Calculated properties

Within r²SCAN+rVV10//rev-vdW-DF2, the reaction Ni(iPr-dad)2* → Ni(CH3CH(CH3)NCHCHNC(CH3)CH3)(iPr-dad)* + H* on Al/Ni-terminated NiAl(110) precovered with 21.9 Ni per nm² (1.64 nm² cell, iPr-dad: 1,4-diisopropyl-1,4-diazabutadiene) (remark: the same calculation in rev-vdW-DF2 missed its lab check on clean surfaces' barriers; may include the slab's own magnetism; it binds differently on the clean surface) is found to have a ΔE_TS relative to the clean surface (gas-phase reference for both) of -1.54 eV.

Within optB88-vdW//rev-vdW-DF2, the reaction Cu(P(CH3)3)(acac)* → Cu(acac)* + P(CH3)3* on Al-terminated θ-CuAl2(001) precovered with 1.6 acac per nm² (1.83 nm² cell, acac: acetylacetonate) (remark: the same calculation in rev-vdW-DF2 missed its lab check on clean surfaces' barriers; the saddle has no imaginary mode on a rigid slab; the surface itself rearranges; the clean surface's value is doubtful) is found to have a ΔE_TS relative to the clean surface (gas-phase reference for both) of -0.08 eV.